Computed values

Task: estimate the HSE result for sulvanite-type NbCu$_3$Te$_4$.
Answer: formation energy -0.19 eV/atom

Task: estimate the r²SCAN result for CaMoO$_4$ (calcium molybdate) (I4$_1$/amd).
Answer: formation energy -2.71 eV/atom
In the lab, CaMoO4 (powellite, tetragonal, I41/a) shows a formation enthalpy of -1546 kJ/mol (298 K).

Task: estimate the r²SCAN result for Mo$_3$Ti$_3$Si$_2$B (P$\bar{6}$2m).
Answer: formation energy -0.60 eV/atom

Q: What does r²SCAN give for Al$_4$Os$_3$Ge$_2$ (P4/mmm)?
A: The formation energy is -0.32 eV/atom.

Q: What does r²SCAN give for Fe$_2$HfP$_2$ (I4/mmm)?
A: The formation energy is -0.72 eV/atom.

Q: What does r²SCAN give for Cu$_2$SrO$_3$ (Cmmm)?
A: The formation energy is -1.54 eV/atom.

Task: estimate the r²SCAN result for TcNbO$_4$ (P2$_1$).
Answer: formation energy -2.31 eV/atom

Q: What does r2SCAN+U+rVV10 give for CoRb$_2$I$_4$ (P2$_1$/m)?
A: The formation energy is -1.13 eV/atom.

Q: What does r²SCAN give for Ga$_4$Ac (I4/mmm)?
A: The formation energy is -0.55 eV/atom.

Q: What does r2SCAN+U give for Fe$_3$La$_2$Ba$_3$O$_{12}$ (P1)?
A: The formation energy is -2.54 eV/atom.

Task: estimate the r2SCAN+U result for La$_2$NiMnO$_6$ (lanthanum nickel manganite) (C2/m).
Answer: formation energy -2.84 eV/atom

Task: estimate the r²SCAN result for SnCdCa (P$\bar{6}$2m).
Answer: formation energy -0.58 eV/atom

Task: estimate the GGA-PBE result for Na$_5$RbO$_3$ (P3m1).
Answer: formation energy -1.12 eV/atom

Q: What does r2SCAN+rVV10 give for BaK$_2$O$_2$ (P$\bar{3}$m1)?
A: The formation energy is -1.83 eV/atom.

Task: estimate the r²SCAN result for NaAlBF$_7$ (R3).
Answer: formation energy -3.31 eV/atom

Q: What does r²SCAN give for SnIrTh (P$\bar{6}$2m)?
A: The formation energy is -0.97 eV/atom.

Task: estimate the r²SCAN result for Nb2VAl (P42/mmc).
Answer: formation energy -0.18 eV/atom

Q: What does r²SCAN give for Ga$_2$Fe$_2$MgN$_5$ (C2)?
A: The formation energy is -0.36 eV/atom.

Task: estimate the r2SCAN+U result for CaUTiO6 (P4/nmm) (no spin).
Answer: formation energy -3.27 eV/atom

Q: What does r²SCAN give for NiAuSnBi (P21/m)?
A: The formation energy is -0.10 eV/atom.

Q: What does r²SCAN give for FeV$_4$B$_2$P (I4/mcm)?
A: The formation energy is -0.80 eV/atom.

Task: estimate the r²SCAN result for AuPd (I4$_1$/amd).
Answer: formation energy -0.11 eV/atom

Q: What does GGA-PBE give for arsenopyrite-type FeSbS?
A: The formation energy is -0.30 eV/atom.

Task: estimate the r²SCAN result for WKF$_7$ (Fmm2).
Answer: formation energy -2.96 eV/atom